Simulation summary

1. Ni36Al54C10 in the amorphous state, melt-quenched: LDA on PBEsol geometries (remark: some light atoms bonded to each other; not fully relaxed; a learned potential made the glass) density of states at the Fermi level 0.34 states/(eV atom)
2. trigonal ditantalum nitride in P-3m1, #164, unsupported (10-10) film with a thickness of 1.24 nm, made, 14 atomic layers, both faces Ta-terminated and cut 0.89 Å above the next Ta layer: RPBE on rescaled r2SCAN geometries (remark: functionals differ widely on its moments) density of states at the Fermi level 0.787 states/(eV atom)
3. cubic osmium monosilicide in Pm-3m, #221, unsupported (111) film with a thickness of 1.78 nm, made, 21 atomic layers, both faces Si-terminated: PBEsol on rescaled r2SCAN geometries density of states at the Fermi level 0.246 states/(eV atom)
4. cubic iridium in Fm-3m, #225, tin atoms randomly occupying iridium lattice sites, 5.8 per 100 lattice sites: LDA on PBEsol geometries density of states at the Fermi level 0.90 states/(eV atom)
5. Al in Fm-3m, randomly placed In atoms on Al sites, 5.8 per 100 lattice sites: r2SCAN on PBEsol geometries density of states at the Fermi level 0.39 states/(eV atom)
6. Ta2Si in I4/mcm, free-standing 0.41 nm thick (100) film, 4 atomic layers, both faces Si-terminated: RPBE on rescaled r2SCAN geometries density of states at the Fermi level 0.924 states/(eV atom)
7. CoAl in Pm-3m, free-standing 1.47 nm diameter [111] nanowire, 74 atoms per repeat, as Al37Co37: DFT-PBEsol (remark: functionals differ widely on its moments) density of states at the Fermi level 0.519 states/(eV atom)
8. orthorhombic palladium monosilicide in Pnma, #62, unsupported (010) film with a thickness of 0.52 nm, made, 3 atomic layers: PBEsol + non-self-consistent spin-orbit coupling on rescaled r2SCAN geometries density of states at the Fermi level 0.342 states/(eV atom)
9. cubic purple plague in Fm-3m, #225, unsupported (110) film with a thickness of 2.34 nm, made, 11 atomic layers: DFT-r2SCAN density of states at the Fermi level 0.309 states/(eV atom)
10. cubic OsAl in Pm-3m, #221, unsupported (100) film with a thickness of 1.05 nm, made, 7 atomic layers, both faces Al-terminated: RPBE on rescaled r2SCAN geometries density of states at the Fermi level 0.599 states/(eV atom)
11. cubic ruthenium aluminide in Pm-3m, #221, ruthenium atoms randomly occupying aluminum lattice sites, 2.8 per 100 lattice sites, or 6% of the Al sites, begun with parallel moments: LDA on PBEsol geometries density of states at the Fermi level 0.82 states/(eV atom)
12. hexagonal ruthenium in P63/mmc, #194, germanium atoms randomly occupying ruthenium lattice sites, 6.2 per 100 lattice sites: DFT-PBEsol density of states at the Fermi level 0.81 states/(eV atom)
13. ScAl in Pm-3m, free-standing 1.26 nm diameter [111] nanowire, 38 atoms per repeat, as Al19Sc19: RPBE on rescaled r2SCAN geometries (remark: partly reconstructed from the ideal cut; functionals differ widely on its moments) density of states at the Fermi level 0.876 states/(eV atom)
14. Ag in Fm-3m, free-standing 1.19 nm thick (111) film, 5 atomic layers, with 6.9 Cl atoms/nm² adsorbed in an ordered layer on the top face: PBEsol on rescaled r2SCAN geometries DOS at E_F per conductor atom 0.406 states/(eV atom)
15. TaSi2 in P6222, free-standing 0.65 nm diameter [0001] nanowire, 15 atoms per repeat, as Ta5Si10: PBEsol on rescaled r2SCAN geometries (remark: partly reconstructed from the ideal cut) density of states at the Fermi level 0.246 states/(eV atom)
16. cubic PtAl in P213, #198, unsupported (100) film with a thickness of 1.22 nm, made, 10 atomic layers, both faces Al/Pt-terminated and cut 0.92 Å above the next Al/Pt layer, with 4.2 Cl atoms/nm² adsorbed in an ordered layer on the top face: PBEsol + non-self-consistent spin-orbit coupling on rescaled r2SCAN geometries DOS at E_F per conductor atom 0.238 states/(eV atom)
17. cubic Al2La in Fd-3m, #227, disorder due to antisite defects, long-range order parameter 0.01, where 1 is ordered and 0 random: r2SCAN on PBEsol geometries (remark: the lattice partly rebuilt itself on relaxing; a cell changed shape, which a film might not allow; not fully relaxed) density of states at the Fermi level 0.56 states/(eV atom), energy per atom relative to the perfect crystal 0.255 eV atom⁻¹
18. tetragonal Ru2Al3 in I4/mmm, #139, freestanding [100]-oriented nanowire, 0.63 nm in diameter,, 7 atoms per repeat, as Al4Ru3: RPBE on rescaled r2SCAN geometries (remark: its moments gain little, and may vanish with more k-points) density of states at the Fermi level 1.02 states/(eV atom)
19. Os in P63/mmc, free-standing 0.65 nm thick (0001) film, 3 atomic layers, with 7.7 H atoms/nm² adsorbed in an ordered layer on the top face: RPBE on rescaled r2SCAN geometries DOS at E_F per conductor atom 0.782 states/(eV atom)
20. TaP in I41md, free-standing 1.57 nm diameter [110] nanowire, 58 atoms per repeat, as Ta29P29: PBEsol on rescaled r2SCAN geometries (remark: partly reconstructed from the ideal cut) density of states at the Fermi level 0.469 states/(eV atom)
21. cubic nickel monoaluminide in Pm-3m, #221, germanium atoms randomly occupying aluminum lattice sites, 6.1 per 100 lattice sites, or 12% of the Al sites: r2SCAN on PBEsol geometries density of states at the Fermi level 0.37 states/(eV atom)
22. Nb3Al in Pm-3n, free-standing 0.83 nm diameter [100] nanowire, 16 atoms per repeat, as Al4Nb12: DFT-r2SCAN (remark: magnetic here, unlike the bulk, perhaps spuriously; another spin state competes; another spin state is nearly tied, and may conduct very differently) density of states at the Fermi level 0.290 states/(eV atom)
23. Ru48Mo12N40 in the amorphous state, melt-quenched: r2SCAN on PBEsol geometries (remark: some light atoms bonded to each other; not fully relaxed; a learned potential made the glass) density of states at the Fermi level 0.58 states/(eV atom)
24. tetragonal copper dialuminide in I4/mcm, #140, B atoms randomly occupying interstitial sites, 6.2 per 100 lattice sites: LDA on PBEsol geometries (remark: the interstitials may not be on their most stable site) density of states at the Fermi level 0.29 states/(eV atom)
25. Co20Si80 in the amorphous state, melt-quenched, begun with parallel moments: LDA on PBEsol geometries (remark: not fully relaxed; a learned potential made the glass) density of states at the Fermi level 0.34 states/(eV atom)
26. orthorhombic nickel monosilicide in Pnma, #62, iridium atoms randomly occupying nickel lattice sites, 3.1 per 100 lattice sites, or 6% of the Ni sites: DFT-PBEsol density of states at the Fermi level 0.27 states/(eV atom)
27. trigonal Pd2Al3 in P-3m1, #164, freestanding [10-10]-oriented nanowire, 1.03 nm in diameter,, 38 atoms per repeat, as Al22Pd16: RPBE on rescaled r2SCAN geometries density of states at the Fermi level 0.316 states/(eV atom)
28. tetragonal diplatinum silicide in I4/mmm, #139, unsupported (112) film with a thickness of 1.83 nm, made, 9 atomic layers: DFT-r2SCAN density of states at the Fermi level 0.264 states/(eV atom)
29. Ni45Al30C25 in the amorphous state, melt-quenched: DFT-PBEsol (remark: some light atoms bonded to each other; not fully relaxed; a learned potential made the glass) density of states at the Fermi level 0.35 states/(eV atom)
30. hexagonal palladium silicide in P-62m, #189, unsupported (0001) film with a thickness of 1.25 nm, made, 7 atomic layers, both faces Pd/Si-terminated and cut 1.75 Å above the next Pd/Si layer: PBEsol + non-self-consistent spin-orbit coupling on rescaled r2SCAN geometries density of states at the Fermi level 0.108 states/(eV atom)
31. cubic rhodium metal in Fm-3m, #225, magnesium atoms randomly occupying rhodium lattice sites, 2.9 per 100 lattice sites: DFT-PBEsol density of states at the Fermi level 1.2 states/(eV atom)
32. TaN in P-6m2, free-standing 0.72 nm thick (0001) film, 5 atomic layers, both faces Ta-terminated, with 6.7 F atoms/nm² adsorbed in an ordered layer on the top face: PBEsol + non-self-consistent spin-orbit coupling on rescaled r2SCAN geometries (remark: functionals differ widely on its moments) DOS at E_F per conductor atom 0.297 states/(eV atom)